{"formula": "wurtzite AlN", "sg": "No. 186", "case": "O_N–Hf_Al complex, charge -1, spin 1/2, about Cs symmetry, nucleus: N with 4 Al at 1.88 to 1.92 Å, 3.53 Å from the atom with the most spin, mean of 2 alike", "xc": "HSE06", "¹⁴N isotropic hyperfine coupling constant [MHz]": 14.3, "¹⁴N anisotropic hyperfine constant b (A∥ = a + 2b) [MHz]": 1.04, "CQ(¹⁴N) [MHz]": 0.21, "asymmetry parameter η": 0.32, "Voronoi atomic spin population ρ [electrons]": 0.036, "spin-up minus spin-down s occupation in the atom's PAW sphere [electrons]": 0.005}
{"formula": "wurtzite GaN", "sg": "P63mc", "case": "As on N's site next to Cd on Ga's site, charge 0, spin 1/2, about Cs symmetry, nucleus: N with 3 Ga at 1.90 to 1.92 Å and 1 Cd at 2.12 Å, 3.47 Å from the atom with the most spin, mean of 3 alike", "xc": "HSE06", "¹⁴N isotropic hyperfine coupling constant [MHz]": 5.42, "¹⁴N anisotropic hyperfine constant b (A∥ = a + 2b) [MHz]": 3.71, "CQ(¹⁴N) [MHz]": -0.65, "asymmetry parameter η": 0.48, "Voronoi atomic spin population ρ [electrons]": 0.067, "spin-up minus spin-down s occupation in the atom's PAW sphere [electrons]": 0.003}
{"formula": "hexagonal BN", "case": "O_N–O_N complex, at the measured lattice, charge -1, spin 1/2, about C1 symmetry, nucleus: N with 3 B at 1.40 to 1.45 Å, 2.39 Å from the atom with the most spin", "xc": "PBEsol on HSE06 geometries", "¹⁴N isotropic hyperfine coupling constant [MHz]": 0.59, "¹⁴N anisotropic hyperfine constant b (A∥ = a + 2b) [MHz]": 1.20, "Voronoi atomic spin population ρ [electrons]": 0.024}